Calculated properties

According to DFT (r2SCAN), WGe5C6 (C222) (under 6 GPa pressure) has a longest Ge bond length in the first coordination shell of 1.990 Å and a change in cell volume of -3.045 %.
According to hybrid DFT (HSE06), GaCsGeSeS3 (P1) has a theoretical minimum vertical band gap of 2.626 eV.
According to RPA@r2SCAN, Na2BrF (P4/mmm) (remark: doubtful: the cell and its end members may not have kept one structure) has a mixing enthalpy with respect to Fm-3m NaF and Fm-3m NaBr of 219.6 meV atom⁻¹.
According to hybrid DFT (HSE06), Cd4ZnS5 (I-4m2) has a theoretical electronic band gap of 2.23 eV.
According to DFT (PBEsol), CrB-type TaB has a transverse wave speed cT in a polycrystalline solid of 3.986 km s⁻¹ and a Debye temperature (elastic) of 586.9 K.
According to DFT (PBEsol), Pd3PtAg4 (C222) has an isotropic aggregate VP of 4.345 km s⁻¹, a transverse wave speed cT in a polycrystalline solid of 2.069 km s⁻¹ and a Debye temperature (elastic) of 277.6 K.
At the DFT (PBEsol) level, PtTa3 (Pm-3n) shows a V/N of 16.9 Å³ per atom.
At the HSE12 level, AlGa2In2As5 (R3m) shows a theoretical minimum vertical band gap of 0.988 eV.